Simulation summary

Compound  Symmetry  System  Theory  Remark  Result
*CH₃N → *CH₂N + *H on TaSi₂(101̄2) (Si-terminated)  -  -  RPBE//rev-vdW-DF2  not checked against measurements; the surface itself rearranges  reaction energy for separately adsorbed reactants and products 0.54 eV
a-InGaZnO₄ (low density, 4.75 g/cc)  -  O atom (bonded to 3 Ga and 1 Zn at 1.81 to 2.21 Å), pristine, quenched model 7  HSE06 on r2SCAN geometries  such values missed their lab check; a learned potential made the glass  NQCC C_Q for ¹⁷O -3.10 MHz
Al solute at the Σ13 (314̄0)/[0001] symmetrical tilt grain boundary of hcp Ru  -  X_Ru substitutional at the GB, distance to GB plane 0.6 Å, one X atom per 0.83 nm²  r2SCAN  this method missed its lab check  solute segregation energy, referenced to a substitutional site in bulk Ru (negative values favour segregation) -0.74 eV
the gas-phase dissociative electron attachment e⁻ + NbO2Br → NbOBr⁻ + O  -  -  B2GP-PLYP-D3(BJ)//ωB97X-D3(BJ)  not checked against measurements  reaction threshold energy from thermochemistry at 0 K 5.27 eV
bare Mo(110)  -  N atom (bonded to 2 C and Hf) of intact adsorbed Hf(NMe2)4, coverage 0.89 per nm²  r2SCAN+rVV10  -  shortest N–C bond 1.44 angstrom; maximum N–C bond length 1.45 angstrom; bond distance R(N–Hf) 2.07 angstrom; z − z(top heavy atom of the adsorbate-free surface) 4.7 angstrom
dissociative electron attachment to gas-phase GaCl₃(PH₃) yielding Cl⁻ and GaCl₂(PH₃)  -  -  PBE0-D3(BJ)//ωB97X-D3(BJ)  not checked against measurements  reaction threshold energy from thermochemistry at 0 K 0.76 eV
aqueous conversion of [Cu(C2O4)(H2O)]⁻ (distorted T-shaped, singlet, ligand bound by 2 carboxyl O) to [Cu(C2O4)(H2O)2]⁻ (tetrahedral, singlet, ligand bound by 2 carboxyl O)  -  balanced by liquid water; ligand, in any protonation state: oxalate  ωB97M-V/SMD//B3LYP-D4 with no outer waters  not checked against measurements  change in standard Gibbs free energy at 25 °C 14.0 kJ/mol
antimony ad-atom on a free-standing single sheet of hexagonal BN  -  -  HSE06  such sites, shapes and spins missed their lab check  Bader charge of the Sb atom in charge state -1 -0.81 e
tetragonal GaZr  I4₁/amd, No. 141  relaxed using the r2SCAN functional  PBEsol  -  ⟨vF⟩ 3.84 ×10⁵ m/s
the aqueous oxidation of the Si-Ge bond of SiH2(GeH3)-GeH3 (a cluster model of SiGe) by H2O2 with HCl  -  3 further explicit waters, etchant at 1 mol/L, its parts already together, one-step oxidation  r2SCAN-D4/SMD//B3LYP-D4  this method missed its lab check; ωB97M-V's barriers for Ge and SiGe are far above those from measured etch rates  overall free-energy barrier ΔG‡ (25 °C, largest climb from the reactants or any earlier minimum) 86.1 kJ/mol; log₁₀(k_TST/s⁻¹) per bond (25 °C, [preassociated etchant] = 1 M) -2.3
wurtzite Al0.67Sc0.33N with B on 8.33% of the cation sites  -  (0001) film at +2% biaxial strain, one quasi-random Al28Sc16B4N48 cell  r2SCAN+rVV10  -  effective coordination number around Al 4.0; average bond distance of Al to its bonded neighbors 1.916 angstrom; effective coordination number around Sc 4.2; average bond distance of Sc to its bonded neighbors 2.110 angstrom; effective coordination number around B 2.9; average bond distance of B to its bonded neighbors 1.516 angstrom
a-SiO₂ with OH coverage of 4.1 nm⁻²  -  Ta atom (bonded to 5 F, and to O of the surface) of intact adsorbed TaF5, coverage 0.69 × 10¹⁴ cm⁻²  HSE06 ΔSCF on r2SCAN+rVV10 geometries  its lab check passed, but had no case like this; one small patch, and a learned potential made the glass; the surface is metastable, as it has a lower form; its calibration, in a metal, may not carry over; less sure for a transition metal in a compound  Ta 4f7/2 XPS peak position on a binding-energy scale zeroed at the adsorbate-free surface's vacuum level and calibrated with one measured line 34.74 eV
zinc-blende GeSi  -  silicon-site tungsten, ordered supercell, q = 0, 2 unpaired spins, defect density 1e20 cm⁻³  r2SCAN + T-matrix and Boltzmann transport  this method missed its lab check; leaves out scattering by the defect's spin or reorientation; the real, disordered material conducts heat much less well  average defect scattering rate of 0.5 THz phonons from the force-constant difference alone 0.014 ns⁻¹; average defect scattering rate of 1 THz phonons from the force-constant difference alone 0.25 ns⁻¹; average defect scattering rate of 1.5 THz phonons from the force-constant difference alone 1.5 ns⁻¹; average defect scattering rate of 2 THz phonons from the force-constant difference alone 7.1 ns⁻¹; average defect scattering rate of 3 THz phonons from the force-constant difference alone 80 ns⁻¹; average defect scattering rate of 4 THz phonons from the force-constant difference alone 53 ns⁻¹
gas-phase dissociation SbCl2(NMe2) → SbCl(NMe2) + Cl  -  -  B2GP-PLYP-D3(BJ)//ωB97X-D3(BJ)  not checked against measurements  D_0 3.47 eV
free-standing (100) slab of polar orthorhombic (Pca21) HfO₂ with 6 cation layers  -  polar axis c, 1×2 cell, bare, doped with 1 Al for Hf and 1 interstitial H per 51 Å² cell, dopants in the second cation layer  one-shot HSE06 on r2SCAN+rVV10 orbitals and geometries  the same calculation in r2SCAN+rVV10 missed its lab check; includes a lasting rearrangement of the host; the doped film is only metastable with the dopants in the middle  dopant segregation energy referenced to the central layers of the film (negative values favour segregation) -0.865 eV per Al
diamond cubic Si  Fd3̄m, No. 227  substitutional chromium, charge -1, spin 3/2, about C3v symmetry, nucleus: Si with 3 Si at 2.32 to 2.36 Å and 1 Cr at 2.43 Å, 2.43 Å from the atom with the most spin, mean of 3 alike  DD-PBE0 on HSE06 geometries  the isotropic part lacks core polarization  isotropic ²⁹Si hyperfine parameter A_iso 51.8 MHz; b(²⁹Si) (A∥ = a + 2b) 4.01 MHz
polar orthorhombic (Pca21) ZrO2 with N on 3.12% of the anion sites and compensating vacancies on 1.56% of the O sites  -  stress-free, Zr32O61N2 cell, uniform polarization reversal through the tetragonal structure  r2SCAN+rVV10  -  mean anion shift relative to the cation sublattice 0.533 angstrom; effective charge per anion over the polarisation reversal path -1.98 e
F interstitial in an electrode/dielectric/electrode stack of amorphous HfO₂ between Ti₃AlC(001)  -  1.7 Å from the outermost electrode layer at interface 1, areal density 7.2×10¹³ cm⁻²  r2SCAN  one site in one model; the oxide holds a little charge at the Fermi level; only its sign was checked against measurements  shift in electron barrier height (positive if the EWF increases) -0.01 eV
N on O's site in amorphous Ga-Zn oxide (Ga:Zn = 1:2)  -  at an O site originally bonded to Ga at 1.83 Å, Ga at 1.85 Å, Zn at 1.99 Å, Fermi level at the conduction band minimum, against ½N2 and ½O2  HISS  a learned potential made the glass; not checked against measurements, and a related check on crystals missed; one site in one model  defect formation energy, q = +1 6.95 eV; defect formation energy, q = -1 2.97 eV
freestanding corundum-type Ga₂O₃ (α phase, R3̄c) nanosheet with (011̄2) faces and a thickness of 4 cation layers  -  hkl relative to a 5.0 Å × 5.0 Å × 13.4 Å cell, unpassivated  one-shot HSE06 on r2SCAN+rVV10 orbitals and geometries  not checked against measurements  surface formation energy (mean of both faces) 1.4 J/m2; energy relative to the bulk β (C2/m) phase 635.0 meV per cation; energy of the crystal that it was cut from relative to the bulk β (C2/m) phase 72.4 meV per cation
free-standing HfO₂ slab (parent phase: monoclinic P21/c, orientation: (011), cation layers: 8)  -  H₂O adsorbed on both faces, 4 per 37 Å² on each  PBEsol on r2SCAN+rVV10 geometries  not checked against measurements; some molecules are loosely bound and turn easily; sensitive to the arrangement of H  absolute value of the vacuum-level discontinuity across the film 0.01 eV
an isolated pair of neutral Sb and W atoms  -  lowest electronic state found, relative to the separate atoms  scalar-relativistic PBE0  not checked against measurements; lacks spin-orbit coupling, which matters here  E_int at R = 1.1 Å 189.1 eV; E_int at R = 1.2 Å 124.5 eV; E_int at R = 1.3 Å 82.56 eV; E_int at R = 1.4 Å 54.82 eV; E_int at R = 1.5 Å 36.11 eV; E_int at R = 1.6 Å 23.05 eV
α-Al2O3  R-3c  vacancy of Al next to interstitial H, charge -1, spin 1/2, about C1 symmetry, nucleus: Al with 6 O at 1.82 to 1.98 Å, 1.93 Å from the atom with the most spin  DD-PBE0 on HSE06 geometries  -  ²⁷Al nuclear quadrupole coupling constant (NQCC) 3.16 MHz; integrated spin magnetization in the atom's Voronoi volume -0.007 electrons
3C-SiC (F-43m) containing 1.5×10²¹ cm⁻³ of substitutional Ga_C (3.12% of the C sublattice)  -  periodic neutral impurities, r2SCAN lattice of the undoped host  r2SCAN  not checked against measurements  mean linear eigenstrain of the cell 0.849 %; doping-induced linear strain coefficient β (ε = βN) 5.61 Å^3; calculated strain-induced band-gap shift (dopant lattice strain only) 0.017 eV